DFT results

HSE12s+SOC gives a film with its surfaces parallel to the (112̄0) planes of Y₄C₂Te (film thickness ~7 Å, plane indexed on the ordered lattice, S replacing the outermost Te atoms) (remark: doubtful) a work function Φ of 2.6 eV.

DFT (r2SCAN) predicts that the (010) surface of Co2Pt2Cu [Imm2] (5.4 Å film) has a work function Φ of 5.0 eV.

DFT (r2SCAN) predicts that a (010)-oriented surface of CaMgNi₂In₄ [#38] (10.5 Å thick) has a work function Φ of 4.0 eV.

HISS predicts that a (101̄0)-oriented surface of Pd₂AgZn₆ [#189] (19.2 Å thick) has a work function Φ of 4.7 eV.

HSE12s gives a (100)-oriented surface of LaPtPdAl₂ [#129] (6.5 Å thick) a work function Φ of 3.8 eV.

hybrid DFT (HSE06) predicts that a (110)-oriented surface of TaRuAu [#107] (7.0 Å thick) (remark: doubtful) has a work function Φ of 4.9 eV.

DFT (LDA) gives a (0001)-oriented surface of Rh₂In₃ [#164] (21.9 Å thick) a work function Φ of 4.5 eV.

HSEsol gives the (100) surface of Zr5Cu2Al [I4/mmm] (8.6 Å film) a work function Φ of 3.7 eV.

SCAN+rVV10 gives the (010) surface of Ag5Cu4 [Fmm2] (11.8 Å film) a work function Φ of 4.4 eV.

BEEF-vdW gives a (110)-oriented surface of Cs₂TaF₂Br₄ [#12] (6.1 Å thick) a work function Φ of 3.6 eV.

r²SCAN+SOC predicts that a (110)-oriented surface of Pd₃ZnIn₂ [#123] (11.2 Å thick) has a work function Φ of 4.6 eV.

r²SCAN+rVV10 predicts that a (100)-oriented surface of TaNi₅ [#12] (15.2 Å thick) has a work function Φ of 4.8 eV.